With LAK, we obtain for CoCuAl2 (space group I4/mmm) (+2% uniaxial strain along [110], other dimensions held) a DOS near EF (about ±0.2 eV) of 0.483 states/eV per atom.
Calculations on BaIrRhP2 (space group I-4m2) with GGA-PBEsol yield a stiffness matrix element C33 of 126.0 GPa, a stiffness matrix element C44 of 36.12 GPa, a Poisson's ratio (Hill) of 0.274, a longitudinal sound speed in the polycrystalline material of 4.607 km s⁻¹, a transverse elastic wave velocity in the polycrystal of 2.572 km s⁻¹ and a Debye characteristic temperature from elastic data of 318.0 K.
With PBEsol+SOC, we obtain for tetragonal Ti-Co-Au compound Ti2CoAu (space group P4/mmm) a theoretical band gap of 0.00 eV.
With GGA-PBEsol, we obtain for GaTaO4 (space group Cmmm) an E_form of -2.47 eV atom⁻¹.
With GGA-PBEsol, we obtain for monoclinic magnesium tin sulfide (MgSnS3) (space group C2/c) an average volume per atom of 22.5 Å³ per atom.
Calculations on tetragonal Ag-Ir compound Ag4Ir5 (space group I4/mmm) with GGA-PBEsol yield an E_form of 0.10 eV atom⁻¹.
With GGA-PBEsol, we obtain for tetragonal gold copper lead selenide (Au2CuPbSe4) (space group I-42m) an E_form of -0.05 eV atom⁻¹.
Calculations on rhombohedral Sn2Ge3SSe4 (space group R3m) (+2.4% biaxial strain in the (10-10) plane, other dimensions held) with HSE yield a mean nearest-neighbor separation of 2.686 Å, a smallest first-neighbour distance of selenium of 2.648 Å and a longest Se–neighbour distance in the first coordination sphere of 3.184 Å.
Calculations on tetragonal BaLuTe2H (space group P4/mmm) with HSE yield a theoretical Eg (direct) of 1.541 eV, a G_VRH of 26.57 GPa, an E_Hill of 66.67 GPa, a stiffness matrix element C33 of 80.46 GPa, a stiffness matrix element C44 of 17.17 GPa and a Poisson's ratio (Hill) of 0.255.
Calculations on orthorhombic In5AlP3Sb3 (space group Amm2) (+2.4% uniaxial strain along [010]) with r2SCAN+rVV10 yield a DOS near EF (about ±0.4 eV) of 0.348 states/eV per atom.
With rev-vdW-DF2, we obtain for monoclinic Zr4Ir4Si3Ge (space group Pm) (-4.5% uniaxial strain along [100]) a DOS near EF (about ±0.4 eV) of 0.546 states/eV per atom.
Calculations on cubic beryllium telluride (space group F-43m) (-1.2% uniaxial strain along [110]) with WC yield an electron effective mass m* of 0.35 m₀.